Computed values

Compound & Space group & System & Theory & Remark & Result \\
\hline
Mg on Si sites at the (211) twin boundary in C11b WSi₂ & - & Si substitutional site, 3.4 Å off the boundary plane, 1 solute/0.85 nm² & r2SCAN & not checked against measurements & impurity segregation energy with respect to a substitutional lattice site in bulk WSi₂ (negative if bound) 0.38 eV \\
the reaction AlCpCl2* → AlCl2* + (Cp)* on Al/Ru-terminated RuAl(110) & - & - & rev-vdW-DF2 & - & length of the breaking Al-C bond in the transition state 2.73 angstrom; abs(ν_imag) at the TS, rigid slab 165 cm^-1; net adsorbate charge at the transition state from Bader analysis -0.29 e; E_ZPE(TS) − E_ZPE(IS) -0.04 eV \\
a free-standing (101) film of 6 cation layers cut from tetragonal (P42/nmc) Hf0.5Zr0.5O2 & - & indexed on a 3.6 × 3.6 × 5.2 Å cell, Hf and Zr in alternate planes, with 2 H2O taken up on each face, doped with 1 Ge for Hf per 45 Å² cell, dopants in the second cation layer at the face with the higher vacuum level before doping & r2SCAN on r2SCAN+rVV10 geometries & not checked against measurements; sensitive to the arrangement of H & change in vacuum level difference upon doping (initially higher-E_vac face minus initially lower-E_vac face) -0.05 eV \\
CoSi₂ & Fm-3m & antisite mixing between the sublattices, S = 0.74, where S = 1 is full order and S = 0 a random alloy, magnetic moments started ferromagnetic & PBEsol & not fully relaxed & atomic RMSD from ideal lattice sites 0.18 angstrom; maximum principal strain relative to the perfect crystal at equal volume, in any cell, ±2 percentage points 1.3 % \\
amorphous Ga-Zn oxide (Ga:Zn = 5:1) & - & H atom (neighbours Ga at 1.57 Å (which has 3 O), Ga at 2.18 Å (4 O); nearest O at 2.48 and 2.58 Å) at an O vacancy holding two H (charge +2; as one H on metal and a hydroxyl; the missing O was bonded to 2 Ga and 1 Zn; nearest metals Ga at 1.8 Å, Ga at 2.1 Å, Zn at 2.5 Å, Ga at 2.9 Å and Ga at 3.1 Å) & HSE06 on r2SCAN geometries & such values missed their lab check, which had only other elements; a learned potential made the glass & ²H C_Q 0.087 MHz; electric field gradient asymmetry parameter 0.02 \\
bare Nb(110) surface & - & ordered monolayer of the carboxylic acid C19H38O2 (R-COOH → RCOO* + ½ H2, R = octadecyl), areal density 5.21 nm⁻², 2-molecule supercell & r2SCAN+rVV10 on rev-vdW-DF2 geometries & not checked against measurements & substrate work function before coating 4.68 eV \\
amorphous In-Zn oxide (In:Zn = 1:2) & - & In atom (with a share of the trapped electrons; neighbours O at 2.09, 2.11 and 2.13 Å; nearest metal Zn at 2.74 Å; 1.59 Å from the defect) at an O vacancy (charge 0; the missing O was bonded to 2 In and 1 Zn; nearest metals In at 1.6 Å, Zn at 1.6 Å, In at 2.1 Å, Zn at 2.9 Å and Zn at 3.2 Å) & LAK ΔSCF on r2SCAN geometries & not checked against measurements; a learned potential made the glass & core-electron binding energy shift ΔCEBE of In 3d from the In mean in the defect-free film 0.04 eV \\
N-modified Mo(110) (3.6 N nm⁻² added to the bare surface) & - & recoil ejection of Mo from the surface, outward normal kick, Mo site with 10 Mo-Mo and 1 Mo-N bonds to the surface, 1.08 Å down from the uppermost atom, 0.84 nm² surface cell at 0 K & r2SCAN & - & average Mo–Mo bond distance to the substrate before the kick 2.89 angstrom; length of the Mo-N bond anchoring it to the surface prior to recoil 1.96 angstrom; net Bader charge of the kicked molybdenum atom prior to recoil 0.34 e; mean Bader charge on the bonded Mo neighbors before the kick 0.14 e; mean Bader charge on the bonded N neighbors before the kick -1.15 e \\
HfSiO4 & I41/amd & Fe on Hf's site, in its lowest form at each charge & DD-r2SCAN & not checked against measurements & defect relaxation volume in charge state -1 at EF = E_VBM -2.9 Å^3; V_rel (q = -1, EF = CBM) -6.8 Å^3 \\
BiSbTe₃ & P2/m & interstitial N atom (Nᵢ), ordered alloy, at the chemical-potential limit that minimizes the defect formation energy, μ_N = -1.03 eV referenced to the element & r2SCAN+rVV10 with HSE06 band edges & an unsure finite-size correction; a lower state may be missing; not checked against measurements & charge-state -1 formation energy (EF at the VB maximum) 3.58 eV; charge-state -3 formation energy (EF at the VB maximum) 4.85 eV; defect formation enthalpy with the Fermi energy at midgap 3.28 eV \\
Ru(0001) surface with a 1/4 ML p(2×2) oxygen adlayer in hcp hollow sites & - & C atom (bonded to 3 H and C; C-C 1.53 Å; one of 3 alike) of intact adsorbed Hf(NEtMe)4, surface concentration Γ = 0.57 nm⁻² & r2SCAN ΔSCF on r2SCAN+rVV10 geometries & its lab check passed, but had no case like this; the hole is probably overscreened in this small cell; a charge-transfer final state, so the main line may lie higher & C 1s BE (vs. EF, one-point calibration to experiment) 285.68 eV \\
zircon (O₄SiZr) & - & Cu hopping between interstitial positions, path: the lowest for long-range travel along one line, charge +2 & r2SCAN & the supercell may bias an open shell's anisotropy; not checked against measurements & lowest principal component of the activation elastic dipole tensor, transition state minus the orientation average of the ground state (positive if the crystal expands) -0.4 eV; middle eigenvalue of ΔP = P_saddle − ⟨P_ground state⟩, with ⟨ ⟩ the average over orientations (positive for lattice expansion) 1.4 eV; ΔP_max, largest principal elastic dipole of the transition state after subtracting the orientation-averaged ground-state dipole (positive for dilatation of the crystal) 1.8 eV \\